compound & symmetry & system & theory & result \\
\hline
F$_6$LiV & No. 146 & - & r2SCAN+U+rVV10 & calculated bandgap energy 3.69 eV \\
Mo$_3$O$_8$Zr & No. 164 & (0001) facet & r2SCAN & ionization energy 6.31 eV \\